Calculated properties

Ba3GeSn2O9 (P-3m1) was studied in HSE03, where its min. optical phonon freq. at Γ (imag. as negative) equals 107.4 1/cm. Within MACE-MPA-0 (machine-learned potential), TiHfTaGe6 (P2) is found to have a min. optical phonon freq. at Γ (imag. as negative) of 95.23 1/cm. SiGe3O8 (P-4) (biaxial ε_∥ = +1.2%, (001) plane) was studied in PBEsol, where its min. optical phonon freq. at Γ (imag. as negative) equals 38.28 1/cm. Hf2ZrSe2Te4 (P3m1) was studied in rVV10, where its min. optical phonon freq. at Γ (imag. as negative) equals 17.35 1/cm. Within HSE06, MnRuRhGe (F-43m) is found to have a min. optical phonon freq. at Γ (imag. as negative) of 194.7 1/cm. Within PBEsol, wurtzite beryllium selenide is found to have a min. optical phonon freq. at Γ (imag. as negative) of 94.39 1/cm, a lattice thermal conductivity (κ_xx + κ_yy + κ_zz)/3 at 300 K of 88.50 W/m-K, an in-plane (⊥ c) lattice thermal conductivity at 300 K of 89.66 W/m-K, a c-axis κ_lat at 300 K of 86.18 W/m-K and an isotropic average of the lattice thermal conductivity tensor at 300 K in the absence of isotopic disorder of 201.9 W/m-K. CaMgNi4 (F-43m) was studied in PBEsol, where its min. optical phonon freq. at Γ (imag. as negative) equals 151.0 1/cm. Ta2PdSb3 (P-4m2) (at the lattice parameters of Zr2PdSb3) was studied in PET-OMAD-S (machine-learned potential), where its min. optical phonon freq. at Γ (imag. as negative) equals 71.56 1/cm. Within GFN1-xTB (tight binding), Sn9Si (R3m) is found to have a min. optical phonon freq. at Γ (imag. as negative) of 19.84 1/cm. Within r2SCAN, Ag3WO3F3 (R3) is found to have a min. optical phonon freq. at Γ (imag. as negative) of 32.50 1/cm, an average high-frequency dielectric constant of 4.006 and a static refractive index n(0) averaged over directions of 2.002. Within MACE-MPA-0 (machine-learned potential), Co3Zn (P-6m2) is found to have a min. optical phonon freq. at Γ (imag. as negative) of 92.33 1/cm. Within PBEsol, Ta3NbCo4Ge4 (P-43m) (uniaxial [110] strain of +1%) is found to have a min. optical phonon freq. at Γ (imag. as negative) of 119.5 1/cm. Within PBEsol, Ag5InSb (P4/mmm) is found to have a min. optical phonon freq. at Γ (imag. as negative) of 67.87 1/cm. Within MACE-MPA-0 (machine-learned potential), NbCoGa2 (P4/mmm) (uniaxial [100] strain of -2%) is found to have a min. optical phonon freq. at Γ (imag. as negative) of 122.2 1/cm. Within PBEsol, Cd3HgSeTe3 (Amm2) is found to have a min. optical phonon freq. at Γ (imag. as negative) of 18.76 1/cm. Within PET-OMat-S (machine-learned potential), InGa2NSb2 (Cm) is found to have a min. optical phonon freq. at Γ (imag. as negative) of 44.79 1/cm. ottemannite tin sesquisulfide (biaxial ε_∥ = -1.5%, (001) plane) was studied in rVV10, where its min. optical phonon freq. at Γ (imag. as negative) equals 32.45 1/cm. CaZr2Pt2 (I4/mmm) was studied in PET-OMAD-S (machine-learned potential), where its min. optical phonon freq. at Γ (imag. as negative) equals 99.27 1/cm. Co3AgC (Pm-3m) was studied in PBEsol, where its min. optical phonon freq. at Γ (imag. as negative) equals 99.81 1/cm. BaCa2Mg (Fm-3m) was studied in PBEsol, where its min. optical phonon freq. at Γ (imag. as negative) equals 104.4 1/cm and its electron mean free path (EMFP) at 300 K equals 8.742 nm. TiCu5Sb (P4/mmm) was studied in PET-OMat-S (machine-learned potential), where its min. optical phonon freq. at Γ (imag. as negative) equals 77.29 1/cm. Within PBEsol, CdZnIn4O8 (F-43m) is found to have a min. optical phonon freq. at Γ (imag. as negative) of 77.16 1/cm and a refractive index difference n_e − n_o of 0.000. Within PBEsol, CdSb2 (I4122) is found to have a min. optical phonon freq. at Γ (imag. as negative) of 33.03 1/cm. Ga4PAsSb2 (Pmm2) was studied in PBEsol+D4+SOC, where its min. optical phonon freq. at Γ (imag. as negative) equals 44.00 1/cm.